First-principles data

formula & space group & method & band gap E$_{g}$ neglecting spin-orbit coupling (r2SCAN) [eV] \\
\hline
RbLiSO$_{4}$ & P2$_{1}$/c & DFT-r2SCAN & 6.11 \\